Simulation summary

GaRuO4 in P2_1/c, monoclinic by r²SCAN -> largest atomic moment 1.40 μB, magnetisation 0.00 T, lead of parallel spins over the best other order -153 meV per magnetic atom
Cu2SnSe2S (001) surface in Cc, monoclinic by r²SCAN -> surface energy 0.30 J/m2